Task: estimate the r²SCAN ΔSCF result for N on B's site next to N on B's site in h-BN in P63/mmc (at the measured lattice, charge 0, atom: N with 3 B at 1.44 Å, 3.1 Å from the defect) (remark: such values missed their lab check).
Answer: N 1s core-level shift relative to the perfect crystal -0.23 eV, N 1s BE shift due to initial-state effects, relative to the perfect lattice -0.23 eV and final-state relaxation contribution to the N 1s BE shift from the perfect-lattice value 0.00 eV

Task: estimate the LAK on r²SCAN geometries result for an In atom (bonded to 5 O; 2.36 Å from the defect) at an O vacancy holding two H (charge +2; as one H on metal and a hydroxyl; the missing O was bonded to 3 In and 1 Zn; nearest metals In at 2.1 Å, In at 2.2 Å, Zn at 2.7 Å, In at 2.7 Å and Zn at 2.9 Å) in non-crystalline In–Ga–Zn oxide with [In]:[Ga]:[Zn] = 3:1:1 (remark: such values missed their lab check, which had only other elements; a learned potential made the glass).
Answer: quadrupole coupling constant C_Q of ¹¹⁵In -273 MHz

Q: What does HSE06 give for Be on Si's site next to Sc on Si's site in 4H-SiC in P63mc (4H polytype, charge 0, spin 1/2, on the quasi-cubic site of Si and the quasi-cubic site of Si, about C1 symmetry, nucleus: Sc with 5 C at 2.12 to 2.91 Å, part of the defect, 3.79 Å from the atom with the most spin) (remark: not checked against measurements; the sign means little, as η is near 1)?
A: The C_Q(⁴⁵Sc) is -7.08 MHz and the nuclear quadrupole coupling asymmetry η is 0.99.

Q: What does optB86b-vdW on r²SCAN geometries give for zirconium impurity atoms dissolved in intermetallic Mo₃Al in Pm3̄n (chemical potentials bounded by the elemental phases or spontaneous vacancy formation, competing compounds not considered) (remark: the same calculation in r2SCAN missed its lab check; this route is in doubt)?
A: The equilibrium activation energy for diffusion by the Mo vacancy mechanism, relative to its most stable site (Mo-rich limit) is 6.38 eV and the Al-rich equilibrium activation enthalpy of diffusion via V_Mo, with its most stable site as the zero of energy is 6.07 eV.

Q: What does PBEsol on r²SCAN geometries give for interstitial Rh in amorphous Ta₃N₅ (q = -1 e, Fermi level in mid-gap, arithmetic mean over the global-minimum sites of the cells) (remark: not checked against measurements; a learned potential made the glass; charge or spin leaves the guest in some cells)?
A: The formation energy in the Rh-rich limit (bulk Rh reference) is 0.36 eV and the dissolution energy with respect to a free Rh atom is -6.31 eV.

Task: estimate the PBEsol ΔSCF on r²SCAN+rVV10 geometries result for an F atom (in C5H2F6O2; bonded to C; F-C 1.34 Å; one of 3 alike) of reacted hexafluoroacetylacetone (enol) (inserted into a surface Si-Si bond) on Si(100)-(2×1), with one F on each dimer atom (coverage 0.85 per nm²) (remark: its lab check passed, but had no case like this; other products may be lower).
Answer: F 1s binding energy (referenced to the vacuum level of the adsorbate-free surface, calibrated to one measured line) 693.06 eV

Task: estimate the RPBE ΔSCF on r²SCAN+rVV10 geometries result for a C atom (in C6H18N3Ti; bonded to 3 H and N; one of 2 alike) of the adsorbed product of the step N-Ti(NEtMe)3* + NH3 → N-Ti(NH2)(NEtMe)2* + HNEtMe (earlier: Ti(NEtMe)4 binds at N-H and loses NEtMe as HNEtMe) on (111)-oriented TiN with one NH on every N site of the next growth layer (surface coverage 1.08 nm⁻²) (remark: not checked against measurements; an idealized termination; the product may have lower forms; the hole is probably overscreened in this small cell).
Answer: core-level C 1s binding-energy shift (relative to C bonded to 3 H and N in gaseous Ti(NEtMe)4, a mean over 4 such atoms, after adding the adsorbate-free surface's work function) -2.42 eV

Task: estimate the PBEsol ΔSCF on r²SCAN+rVV10 geometries result for a surface Hf atom (bonded to 6 O, and to C of the adsorbate; 1.4 Å below the adsorbate-free surface's top heavy atom) beside intact adsorbed Pt(MeCp)Me3 on HfO₂(1̄11) (monoclinic, clean surface) (surface coverage 0.76 nm⁻²) (remark: its lab check passed, but had no case like this; less sure for a transition metal in a compound).
Answer: Hf 4f7/2 core-level shift with respect to the substrate line 0.06 eV

Task: estimate the r2SCAN result for an aluminum-for-tin substitution in tetragonal rutile SnO₂ (neutral charge state with 1 unpaired electron).
Answer: Al off-site displacement Δr 0.00 angstrom

Q: What does binary-encounter-Bethe (BEB) theory on G0W0 levels//ωB97X-D3(BJ) give for gaseous TaFCl4 (name: tetrachlorofluorotantalum) (remark: not checked against measurements)?
A: The k_iz (Maxwellian, T_e = 2 eV) is 2.3e-16 m³/s, the k_iz (Maxwellian, T_e = 3 eV) is 2.6e-15 m³/s, the k_iz (Maxwellian, T_e = 5 eV) is 2e-14 m³/s and the k_iz (Maxwellian, T_e = 10 eV) is 1.2e-13 m³/s.

Task: estimate the RPBE ΔSCF on r²SCAN+rVV10 geometries result for a Cl atom (bonded to 3 Cu of the surface; one of 3 alike) of reacted BiCl3 (split into Bi (on Cu) and 3 × Cl (on Cu)) on bare Cu(111) (coverage 1.14 per nm²) (remark: not checked against measurements; other products may be lower).
Answer: ΔBE(Cl 2p3/2) vs. Cl bonded to Bi in BiCl₃(g) (adsorbate-free surface work function Φ added) -2.30 eV

Task: estimate the RPBE//rev-vdW-DF2 result for the reaction SiH2Cl2* → SiH2Cl* + Cl* on Si-terminated CoSi2(111) precovered with 1.8 PF3 per nm² (1.12 nm² cell) (remark: not checked against measurements).
Answer: ΔE of reaction with adsorbates at infinite separation -0.30 eV

Task: estimate the LAK on r²SCAN geometries result for an O atom (bonded to 3 In and 1 Zn; 3.33 Å from the defect) at an O vacancy holding one H (charge -1; as H on metal; the missing O was bonded to 1 In, 1 Ga and 2 Zn; nearest metals Ga at 1.8 Å, Zn at 1.8 Å, In at 2.4 Å, Zn at 2.4 Å and Ga at 2.6 Å) in amorphous In-Ga-Zn oxide (In:Ga:Zn = 3:2:1) (remark: such values missed their lab check; a learned potential made the glass; it may ionize in a larger cell; metals trap two of the electrons, and in HSE06 such forms are almost never as stable as charge +1).
Answer: ¹⁷O quadrupole coupling constant (C_Q) -2.19 MHz

Q: What does r²SCAN-D4//ωB97X-D3(BJ) give for the gas-phase dissociative ionization e⁻ + MgCp2(OH2) → MgCp2 + H2O⁺ + 2 e⁻ (remark: not checked against measurements)?
A: The thermochemical reaction threshold ΔE(0 K) is 12.61 eV.

Q: What does HSE06-D3(BJ) on r²SCAN+rVV10 geometries give for a bilayer of HfSSe (Se-Hf-S from the bottom) on HfSSe (S-Hf-Se from the bottom) in AbC BcA stacking (stacking sequence read from the bottom up, capital letters denote anions) (remark: not checked against measurements; sensitive to the layer spacing, which this method didn't relax)?
A: The ΔE relative to AbC AbC stacking is 36.62 meV per unit cell.

Q: What does r2SCAN give for an O atom (bonded to 1 Ga and 2 Zn; to 1 Ga and 3 Zn without the defect; 2.80 Å from the defect) at an O vacancy holding one H (charge -1; as H on metal; the missing O was bonded to 2 Ga and 1 Zn; nearest metals Zn at 1.8 Å, Ga at 1.8 Å, Ga at 2.4 Å, Ga at 3.0 Å and Ga at 3.2 Å) in amorphous gallium zinc oxide with an atomic Ga:Zn ratio of 2:1 (remark: such values missed their lab check; a learned potential made the glass; it may ionize in a larger cell; metals trap two of the electrons)?
A: The ¹⁷O quadrupole coupling constant (C_Q) is 4.09 MHz and the asymmetry parameter of the nuclear quadrupole interaction is 0.20.

Q: What does RPBE give for interstitial C diffusion along the (101) twin boundary in C54-type TiSi₂ (with a the shortest axis and c the longest) (remark: not checked against measurements)?
A: The migration barrier along [010] is 2.02 eV, the migration barrier along [1̄01] is 1.94 eV, the minimum migration barrier over directions, relative to the bulk value is 1.11 eV and the migration barrier in the easiest direction minus the bulk's, plus the segregation energy is 0.10 eV.

Task: estimate the r2SCAN result for a Ga atom (bonded to 4 O; 3.18 Å from the defect) at interstitial H (charge +1; as a hydroxyl; nearest metals Zn at 2.3 Å, Zn at 2.4 Å, Ga at 2.8 Å, Zn at 3.1 Å and Ga at 3.2 Å) in non-crystalline In–Ga–Zn oxide with [In]:[Ga]:[Zn] = 1:1:2 (remark: not checked against measurements; a learned potential made the glass; without the cell's charged background, about 0.2 eV higher per unit of positive charge; with the core hole its sign may differ).
Answer: initial-state Ga 1s binding energy relative to the average for gallium in the defect-free film -0.12 eV and initial-state contribution to the Ga 1s binding energy shift, referenced to the same atom with no defect present -0.12 eV

Q: What does r2SCAN give for oxygen interstitial near the heterointerface of an amorphous Al₂O₃ film on amorphous InGaZn₄O₇ (interface 1, depth 5.7 Å into a-InGaZn₄O₇, CN(Ga) = 1 and CN(Zn) = 2 for charge +1, CN(Ga) = 3 for charge -2) (remark: one site in one model; the glass itself may hold the carrier; includes a wider rearrangement of the stack; the defect moves or rebonds away from this site; not converged with the cell's size; its depth differs with its charge; the same calculation in HSE06 missed its lab check)?
A: The 0/-2 CTL referenced to the VBM of amorphous InGaZn₄O₇ is 0.73 eV.

Q: What does r²SCAN+rVV10 with HSE06 band edges + a hydrogenic model with r²SCAN's band mass give for the copper interstitial in MgZnSe₂ (magnesium zinc selenide) in P4̄m2 (ordered alloy, under the most favorable growth conditions for the defect, Δμ_Cu = 0 eV relative to the elemental phase) (remark: a lower state may be missing; not checked against measurements)?
A: The formation energy at the VBM for charge state 0 is 2.47 eV.

Task: estimate the r²SCAN on HSE06 geometries result for a zirconium-for-silicon substitution adjacent to the sodium interstitial in α-quartz SiO₂ (charge 0, spin 1/2, about C1 symmetry, nucleus: O with 1 Si at 1.58 Å and 1 Zr at 1.98 Å, 1.98 Å from the atom with the most spin) (remark: this charge is never the stable one).
Answer: ¹⁷O quadrupolar coupling constant C_Q -2.50 MHz and local spin population from Voronoi analysis 0.037 electrons

Q: What does rev-vdW-DF2 give for an ordered monolayer of the thiol C8H18S (R-SH → RS* + H*, R = octyl, H* on a surface anion) on clean β-Ga₂O₃(010) slab (4.37 molecules/nm², 3 per cell) (remark: this kind of calculation missed its lab check)?
A: The height of the monolayer's topmost atom above that of the uncoated surface, excluding hydrogen atoms is 9.4 angstrom.

Q: What does RPBE//rev-vdW-DF2 give for the splitting of surface-bound CH₃CH(CH₂)NCHCH into surface-bound CH₃CH(CH)NCHCH and one hydrogen adatom on the nickel/silicon-terminated (010) face of NiSi (b the shortest axis, c the longest) (remark: not checked against measurements)?
A: The ΔE of reaction with adsorbates at infinite separation is 0.63 eV.

Q: What does BEEF-vdW on rev-vdW-DF2 geometries give for an ordered monolayer of the phosphonic acid C8H19O3P (R-PO(OH)2 → RPO3H* + ½ H2, R = octyl) on clean Ni(111) (4.81 molecules/nm², 1 per cell) (remark: this kind of calculation missed its lab check; such changes were mostly too negative)?
A: The ΔWF upon coating is -1.07 eV.